Simulation summary

We ran DFT-r2SCAN on Sc3Mg2Zr3 (Immm) and found that its plasma frequency ω<sub>p</sub> is 1.86 eV, its rms band velocity at the Fermi level is 2.43 ×10⁵ m/s, its ρ<sub>0</sub> × λ is 38.6 ×10⁻¹⁶ Ω m², its ω<sub>p</sub>,min is 1.40 eV, its maximum plasma energy ħω_p is 2.18 eV and its product of resistivity and electron mean free path along the most favourable axis is 29.2 ×10⁻¹⁶ Ω m².
We ran DFT-r2SCAN on Zr<sub>5</sub>Fe<sub>6</sub>Al (Immm, no. 71) and found that its plasma frequency ω<sub>p</sub> is 3.66 eV, its rms band velocity at the Fermi level is 3.25 ×10⁵ m/s, its ρ<sub>0</sub> × λ is 13.2 ×10⁻¹⁶ Ω m², its ω<sub>p</sub>,min is 3.34 eV, its maximum plasma energy ħω_p is 4.13 eV and its product of resistivity and electron mean free path along the most favourable axis is 10.6 ×10⁻¹⁶ Ω m².
We ran DFT-r2SCAN on Ca<sub>2</sub>NiSn<sub>8</sub> (P4/mmm, no. 123) and found that its plasma frequency ω<sub>p</sub> is 4.53 eV, its rms band velocity at the Fermi level is 7.00 ×10⁵ m/s, its ρ<sub>0</sub> × λ is 18.2 ×10⁻¹⁶ Ω m², its ω<sub>p</sub>,min is 4.48 eV, its maximum plasma energy ħω_p is 4.62 eV and its product of resistivity and electron mean free path along the most favourable axis is 17.1 ×10⁻¹⁶ Ω m².
When La<sub>2</sub>C<sub>2</sub>O (C2/c, no. 15) is calculated with DFT-r2SCAN, the plasma frequency ω<sub>p</sub> is 1.93 eV, the rms band velocity at the Fermi level is 2.97 ×10⁵ m/s, the ρ<sub>0</sub> × λ is 44.4 ×10⁻¹⁶ Ω m², the ω<sub>p</sub>,min is 0.61 eV, the maximum plasma energy ħω_p is 2.81 eV and the product of resistivity and electron mean free path along the most favourable axis is 22.3 ×10⁻¹⁶ Ω m².